First-principles data

Calculations on an In atom (bonded to 6 O at 2.09 to 2.35 Å) in amorphous In-Ga oxide (In:Ga = 1:1) (defect-free, quenched sample 7) with LAK on r²SCAN geometries (remark: such values missed their lab check, which had only other elements; a learned potential made the glass) yield a ¹¹⁵In NQCC (C_Q) of -197 MHz.
Calculations on the ligand transfer F* + Al(CH3)3 → CH3* + AlF(CH3)2, which hands CH3 to a top Zn atom (originally bonded to 4 F and 1 O) on (10-10) surface of fluorinated wurtzite-type ZnO, 11.9 F atoms/nm² (A = 1.34 nm² per surface cell) with HSE06-D3(BJ)//r²SCAN+rVV10 (remark: not checked against measurements; the surface is metastable, as it has a lower form) yield a ΔE of the deepest bound state found vs. the separated reactants of -2.40 eV and an energy of the separated products relative to the most strongly bound state found of 1.90 eV.
With r²SCAN+rVV10, we obtain for the reaction Zn-O + CH3OH → Zn-OCH3 + H-O of one molecule with one Zn-O bond in amorphous-phase InGaZnO4 (one site chosen for a low-lying TS, bond length 1.97 Å, attacked Zn neighbors: 4 O, leaving O neighbors: 2 Zn + 2 In, angles to the bond: 84°, 113°, 166°) (remark: this method missed its lab check on reaction energies; a learned potential made the glass; other bonds change too; the search is unsure in glasses with a metal) a reaction energy ΔE referenced to the isolated molecule and the bare glass, negative if favorable of 0.41 eV.
With r2SCAN meta-GGA, we obtain for the chromium-indium pair (Cr(i)–In(Si)) in silicon (Si) (μ_tot(q = +1) = 4 μB, μ_tot(q = 0) = 5 μB) (remark: such values missed their lab check) a relaxation energy in charge state +1, from the equilibrium geometry of charge state 0 of 0.07 eV, a Huang–Rhys factor for lattice relaxation after the charge-state change 0 → +1, evaluated in charge state +1 of 3.8, an effective vibrational quantum ħΩ at charge +1 along the generalized coordinate Q between charge states +1 and 0 of 17 meV, a relaxation energy in charge state 0, from the equilibrium geometry of charge state +1 of 0.07 eV, a Huang–Rhys factor for lattice relaxation after the charge-state change +1 → 0, evaluated in charge state 0 of 3.9 and an effective vibrational quantum ħΩ at charge 0 along the generalized coordinate Q between charge states +1 and 0 of 17 meV.
With r2SCAN meta-GGA, we obtain for an H atom (neighbours Ga at 1.83 Å (which has 3 O), In at 1.86 Å (5 O), Ga at 2.11 Å (4 O); nearest O at 2.48 and 2.52 Å) at an O vacancy holding one H (charge -1; as H on metal; the missing O was bonded to 1 In and 2 Ga; nearest metals Ga at 1.3 Å, Ga at 1.8 Å, In at 2.4 Å, Ga at 3.1 Å and Ga at 3.6 Å) in amorphous In-Ga oxide (In:Ga = 1:5) (remark: such values missed their lab check, which had only other elements; a learned potential made the glass; the structure isn't a minimum in HSE06; it may ionize in a larger cell; metals trap two of the electrons, and in HSE06 such forms are almost never as stable as charge +1) a C_Q(²H) of -0.043 MHz and an electric field gradient asymmetry parameter of 0.39.
With DD-RSH-CAM, we obtain for a selenium dopant on an oxygen site in HZO (HfZrO4) (P2_1) (ordered alloy, 2a site coordinated by 2 Zr, 1 Hf and 1 O at an average distance of 2.21 Å) (remark: this charge state isn't settled) a shortest Se–O bond length, q = +4 of 1.75 Å, an off-centre displacement of the Se atom at charge +4 of 1.32 Å, a shortest Se–O bond length, q = +2 of 1.83 Å, an off-centre displacement of the Se atom at charge +2 of 0.18 Å, a shortest Se–Zr bond length, q = 0 of 2.44 Å and an off-centre displacement of the Se atom at charge 0 of 0.49 Å.
With HSE06 on r²SCAN+rVV10 geometries, we obtain for Zn-Si co-doped h-BN-like AlN (16.7% Zn, 16.7% Si of cation sites), constrained to be planar (+3% biaxial strain relative to the wurtzite phase's (0001) plane, one Al32Zn8Si8N48 SQS cell) (remark: this method missed its lab check) a computed bandgap (counting any defect levels) of 3.69 eV.
Calculations on dissociation of adsorbed Ni(CH3N(CH2)CH2CH(CH3)O) into Ni* and CH3N(CH2)CH2CH(CH3)O* on Ni(111) with harmonic transition-state theory on r²SCAN+rVV10//rev-vdW-DF2 (remark: the same calculation in rev-vdW-DF2 missed its lab check on barriers; DFT didn't follow the whole path) yield a log10(k_f/s⁻¹) at 200 °C of 6.3, a log10(k_f/s⁻¹) at 300 °C of 7.2, a log10(k_f/s⁻¹) at 400 °C of 7.9 and a log10 of the reverse rate coefficient in s⁻¹ per surface site at 300 °C, for unit coverages of the reacting species of 9.7.
Calculations on the reaction AlMe* → Al* + Me* (further dissociation; following AlMe3 → AlMe2* + Me* and then AlMe2* → AlMe* + Me*; the grafted Al is bonded to three Cu of the surface) on adsorbate-free Cu(111) (lateral cell area of 0.88 nm²) with r²SCAN+rVV10 (remark: not checked against measurements) yield a forward activation energy of 1.61 eV and an energy barrier of the reverse step of 0.22 eV.
Calculations on a Ga atom (bonded to 5 O; 3.61 Å from the defect) at an O vacancy holding two H (charge 0; as two H on metals; the missing O was bonded to 2 Ga and 1 Zn; nearest metals Ga at 1.8 Å, Ga at 1.9 Å, Zn at 2.5 Å, Ga at 2.6 Å and Zn at 3.2 Å) in non-crystalline In–Ga–Zn oxide with [In]:[Ga]:[Zn] = 1:3:6 with r2SCAN meta-GGA (remark: not checked against measurements; a learned potential made the glass; with the core hole its sign may differ) yield an initial-state ΔBE(Ga 1s) vs. the Ga mean in the defect-free film of -0.06 eV and an initial-state contribution to the Ga 1s binding energy shift, referenced to the same atom with no defect present of 0.02 eV.
With DD-RSH-CAM, we obtain for interstitial Ag in Pb2ZrTiO6 (R3m) (remark: a lower state may be missing; less sure for a partly filled d or f shell; this method missed its lab check) a transition level ε(+3/+2) measured from the VBM of 0.87 eV, a transition level ε(+3/+2) measured down from the CBM of 3.54 eV, a transition level ε(+2/+1) measured from the VBM of 1.27 eV, a transition level ε(+2/+1) measured down from the CBM of 3.15 eV, a transition level ε(+1/−1) measured from the VBM of 3.24 eV and a transition level ε(+1/−1) measured down from the CBM of 1.17 eV.
Calculations on an O atom (of a hydroxyl; neighbours Zn at 1.91 Å (which has 3 O), Zn at 1.96 Å (4 O); H at 1.000 Å; 1.0 Å from the defect) at interstitial H (charge -1; as a hydroxyl; nearest metals Zn at 2.4 Å, Zn at 2.4 Å, Zn at 2.5 Å, In at 2.5 Å and In at 3.1 Å) in amorphous In-Zn oxide (In:Zn = 5:1) with r²SCAN ΔSCF (remark: a learned potential made the glass; metals trap two of the electrons, and in HSE06 such forms are almost never as stable as charge +1; includes a lasting rearrangement of the glass; without the cell's charged background, about 0.2 eV higher per unit of positive charge) yield an O 1s core-level shift (CLS) from the mean O binding energy in the pristine film of 0.67 eV.
With B2GP-PLYP-D3(BJ)//ωB97X-D3(BJ), we obtain for the gas-phase ion-pair formation e⁻ + AlMe2(NMe2) → AlMe2⁻ + NMe2⁺ (rearranged) + e⁻ (remark: not checked against measurements) a 0 K thermochemical threshold energy of 9.00 eV.
With dielectric-dependent range-separated hybrid r²SCAN, we obtain for an adatom of Ag on free-standing monolayer InSe (remark: such values missed their lab check) a transition level ε(+1/0) measured from the VBM of 2.28 eV, a transition level ε(+1/0) measured down from the CBM of 0.90 eV, a (+1/0) charge transition level relative to the vacuum level of -4.66 eV, a transition level ε(0/−1) measured from the VBM of 2.74 eV, a transition level ε(0/−1) measured down from the CBM of 0.44 eV and a (0/-1) charge transition level relative to the vacuum level of -4.21 eV.
Calculations on the gas-phase ligand exchange ScCl3 + Si(CH3)3(N(CH3)2) → Sc(N(CH3)2)Cl2 + SiCl(CH3)3 with PBE0-D3(BJ)//ωB97X-D3(BJ) (remark: not checked against measurements) yield a 298 K reaction enthalpy of 18.9 kJ mol⁻¹.
With HSE06-D3//r²SCAN+rVV10, we obtain for PH3 on the (111) face of fluorinated bixbyite Y2O3 with 9.3 F/nm² (molecular adsorption, coverage 0.52 nm⁻²) (remark: not checked against measurements; one of several forms of this termination) an adsorbate binding energy E_b (more negative = stronger binding) of -0.57 eV.
Calculations on a Si atom (bonded to 1 H at 1.50 Å and 3 O at 1.60 to 1.71 Å; bonded to the added H; 2.6 Å into the amorphous SiO2 from the electrode's outer plane) at H on O's site (2.0 Å into the amorphous SiO2 from the electrode's outer plane) in a stack of amorphous SiO2 between TiN(001) electrodes with 1.7 more O per nm² with LAK ΔSCF on r²SCAN geometries (remark: atoms' shifts narrowly missed their lab check; one small model of the interface; the shift's zero is unsure by a few tenths of an eV; the frozen core made Si's shifts 12% too large in test molecules) yield a Si 2p CLS vs. the mean BE 3–5.5 Å from the metal in defect-free a-SiO2 of -0.80 eV.
With r²SCAN+rVV10, we obtain for a short-circuited Mo(110)/HfO2(001)/Mo(110) capacitor with a polar Pca2_1 film (8 cation planes thick, bcc Mo strained to fit the film, abrupt single-domain model, polarization counted from cubic fluorite, with 1/2 O added for each outermost cation at its top interface, polarized toward the top interface, planes counted from the interface that the polarization points away from) (remark: not checked against measurements) a layer-resolved out-of-plane cation–anion polar shift (cation layer 8) of 0.27 Å.
Calculations on a chlorine dopant on a carbon site in zinc-blende silicon carbide (net charge +2, 1 unpaired e⁻, 1E20 defects/cc, free-carrier scattering omitted) with HSE06 (partly with r²SCAN force constants) + T-matrix and Boltzmann transport (remark: the same calculation in r2SCAN missed its lab check on dopants that give free carriers; the defect's scattering is probably a little low; leaves out scattering by the defect's spin or reorientation; from a small supercell, whose images affect the defect strongly) yield a mean phonon-defect scattering rate at 2 THz (force-constant perturbation only) of 0.15 ns⁻¹, a mean phonon-defect scattering rate at 3 THz (force-constant perturbation only) of 0.95 ns⁻¹, a mean phonon-defect scattering rate at 4 THz (force-constant perturbation only) of 4.4 ns⁻¹, a mean phonon-defect scattering rate at 6 THz (force-constant perturbation only) of 110 ns⁻¹, a mean phonon-defect scattering rate at 8 THz (force-constant perturbation only) of 140 ns⁻¹ and a mean phonon-defect scattering rate at 12 THz (force-constant perturbation only) of 99 ns⁻¹.
Calculations on the Cu-substituted Σ5 (210)[001] STGB (Ru site) of CsCl-type RuAl (GB solute coverage = 0.84 atoms nm⁻²) with RPBE (remark: not checked against measurements; the solute's site lies off the boundary plane) yield a ΔE_seg, most stable site, referenced to the like site in bulk RuAl (negative for binding) of 0.00 eV.
Calculations on the reaction Si-O + HCl → Si-Cl + H-O of one molecule with one Si-O bond in amorphous SiO2 of low density (at one 1.62 Å bond picked for a low transition state, with the attacked Si bonded to 4 O, and the leaving O to 2 Si at an angle of 123° to the bond) with r²SCAN on r²SCAN+rVV10 geometries (remark: the same calculation in r2SCAN+rVV10 missed its lab check on reaction energies; the glass is a bond-switching model; the attacked bond doesn't fully break) yield a reaction energy ΔE referenced to the isolated molecule and the bare glass, negative if favorable of 0.67 eV.
Calculations on a nickel dopant on an aluminum site in aluminum nitride (AlN) (q = -1, spin state 2S = 2) with HSE06 hybrid DFT (remark: from a small supercell, whose images affect the defect strongly) yield a Ni-N bond length (2 nearest N atoms) of 2.00 Å, an interatomic distance r(Ni–N) to the 3rd closest N atom of 2.00 Å and a Ni–N distance (4th nearest N atom) of 2.03 Å.
With RPBE//r²SCAN+rVV10, we obtain for the reaction GaMe3 → GaMe2* + Me* (dissociative adsorption) on bare monoclinic HfO2(-111) (1.31 nm² cell) (remark: r2SCAN+rVV10 missed its lab check on barriers; the saddle may be that of another motion) an intrinsic activation energy (adsorbed state to transition state) of 0.24 eV, a saddle-point energy relative to the reactant asymptote of 0.18 eV and an E_a (reverse) of -0.02 eV.
With rev-vdW-DF2 with HSE06 band edges, we obtain for manganese at an interstitial site in zinc selenide (ZnSe) (chemical potentials referenced to the elemental phases) (remark: a lower state may be missing; not checked against measurements) a midgap formation energy of 1.71 eV and an equilibrium charge state for a mid-gap Fermi level of 2 e.
With DFT (PBEsol), we obtain for the vacancy-oxygen pair (V(Al)–O(i)) in Al3Li (Pm-3m) (remark: not checked against measurements; may not be converged with the cell's size) a ΔE_f relative to the most stable O site (Al-rich limit set by E_f = 0 for a native defect) of 0.93 eV, a ΔE_f relative to the most stable O site (Li-rich limit set by E_f = 0 for a native defect) of 0.82 eV and a relative formation energy of O (most stable site = 0) at chemical potentials midway between the two limits of 0.87 eV.
Calculations on the second intermediate in the aqueous oxidation of the Si-H bond of SiH(OH)2-H by peracetic acid (3 further explicit waters, etchant at 1 mol/L, multistep oxidation; at this point: adduct) with ωB97M-V/SMD//B3LYP-D4 yield a Si(central)–H(leaving) Wiberg index of 0.84, an intrinsic atomic orbital partial charge on the central silicon atom of 1.35 e and an IAO partial charge of the leaving hydrogen atom of -0.25 e.
With RPBE on r²SCAN geometries, we obtain for an Bi atom occupying an Mo site in amorphous Mo2C (unweighted average over sites) (remark: not checked against measurements; a learned potential made the glass; some hops end in hardly any well; some hops differ from the host atom's; only 2 sites gave a value; sites were chosen for an easy hop of the host's atom) a relative activation energy for vacancy hopping vs Mo (barrier difference less binding) of -1.45 eV.
Calculations on the reaction AlH3(N(CH3)3)* → AlH3* + N(CH3)3* on Al/Sc-terminated Al3Sc(111) precovered with 2.5 (MeCp) per nm² (lateral cell area: 2.03 nm²) with harmonic transition-state theory on RPBE//rev-vdW-DF2 (remark: the surface itself rearranges; the layer rearranges into a higher form than its reference, and a lower one may exist; may include a further rebuilding of the surface; may be too fast, as any rise to the separated fragments isn't counted) yield a log10 of the reactive uptake coefficient at 300 °C, excluding site blocking by the layer of -12.6.
Calculations on a bilayer of α-In2Se3-type Al2Te3 (fourfold side down) in AbBcA CbBaC stacking (sites lettered from the bottom, anions in capitals) with HSE06-D3(BJ) on r²SCAN+rVV10 geometries (remark: not checked against measurements; rough, as the gap is nearly or fully closed) yield a Δφ (electrostatic potential in vacuum, above minus below) of -2832.3 mV.
With optB88-vdW//rev-vdW-DF2, we obtain for CH3CHI adsorbed on Pt(111) (remark: the same calculation in rev-vdW-DF2 missed its lab check) a formation energy E_f with respect to gaseous CH4, HI and H2 of 0.24 eV.
With r2SCAN meta-GGA, we obtain for the (210) surface of LiF (Fm-3m) (16.1 Å slab, cut between atomic planes 0.89 Å apart, with Li and F outermost on both sides, reconstructed in a cell of 3.99 × 8.92 Å, for the Li atom 0.92 Å below the outermost atom) a Bader effective charge Q of 0.91 e and a d_min(Li-F) of 1.93 Å.
Calculations on Mo_2 cluster on the bare (0001) surface of hexagonal La2O3 (most favorable adsorption geometry found, cluster unreacted with the surface) with HSE06+D3(BJ)//r²SCAN+rVV10 (remark: the same calculation in r2SCAN+rVV10 missed its lab check) yield an energy gain per atom on clustering of isolated adatoms (positive if clustering is favorable) of 1.35 eV, an E_(N−1) + E_1 − E_N (adsorbed clusters and isolated adatom) of 2.69 eV and an E_b = (E_slab + n E_atom − E_cluster/slab)/n of 2.43 eV.